Within r²SCANh, monoclinic CuZnGaSe₃ [Cm] is found to have a net magnetic moment of 0.00 μB per atom.

tetragonal V₃As₂ [P4/m] was studied in GGA-PBE, where its net magnetic moment equals 0.16 μB per atom.

tetragonal lead zirconate titanate 50/50 [I4mm] was studied in r²SCAN+rVV10, where its net magnetic moment equals 0.00 μB per atom.

orthorhombic TiPdSi [Pnma] was studied in r²SCAN, where its net magnetic moment equals 0.00 μB per atom.

orthorhombic CuIrS₂ [Pnma] was studied in r²SCAN, where its net magnetic moment equals 0.00 μB per atom.

Within r²SCAN, monoclinic Rb₂Tl₃Mo₂I₁₁ [Cm] is found to have a net magnetic moment of 0.00 μB per atom.

Within r²SCAN, orthorhombic SrCuNpN₃ [Cmcm] is found to have a net magnetic moment of 0.00 μB per atom.

Na3Mn2Sb2As2 [P4mm] was studied in GGA-PBE, where its net magnetic moment equals 0.00 μB per atom.

Within r²SCAN, ZrPdZn2 [Cmcm] is found to have a net magnetic moment of 0.00 μB per atom.

trigonal bismuth oxytelluride [P3̄m1] was studied in r²SCAN+D4, where its net magnetic moment equals 0.00 μB per atom.

Within r²SCAN, cubic Li₂RhGa [Fm3̄m] is found to have a net magnetic moment of 0.00 μB per atom.

Within r²SCAN+rVV10, cubic In₃TaS₄ [I4̄3m] is found to have a net magnetic moment of 0.00 μB per atom.

CoMoN2 [P63/mmc] was studied in r²SCAN, where its net magnetic moment equals 0.00 μB per atom.

Li3SmTl4 [Pmma] was studied in r²SCAN (remark: 4f moments left out), where its net magnetic moment equals 0.00 μB per atom.

Within r²SCAN, triclinic Na₄SnO₃ [P1̄] is found to have a net magnetic moment of 0.00 μB per atom.

rhombohedral MnV₆O₇ [R3̄] was studied in r²SCAN+U, where its net magnetic moment equals 0.00 μB per atom.

Co2Cr3RhS8 [R-3m] was studied in r²SCAN, where its net magnetic moment equals 0.21 μB per atom.

L21 Au₂MnIn was studied in r²SCAN, where its net magnetic moment equals 1.06 μB per atom.

Within r²SCAN, hexagonal VMoC₂ [P6₃/mmc] is found to have a net magnetic moment of 0.00 μB per atom.

Within GGA-PBE, monoclinic RbGd₂F₇ [C2/c] is found to have a net magnetic moment of 0.00 μB per atom.

Within HSE, CaFe2O4-type strontium samarium oxide (remark: 4f moments left out) is found to have a net magnetic moment of 0.00 μB per atom.

NbOs2 [Cmcm] was studied in r²SCAN, where its net magnetic moment equals 0.00 μB per atom.

trigonal Nb₃TeI₇ [P3m1] was studied in HSE06+D3, where its net magnetic moment equals 0.00 μB per atom.

Within r²SCAN+rVV10, triclinic Cu₅O₂Cl₆ [P1̄] is found to have a net magnetic moment of 0.00 μB per atom.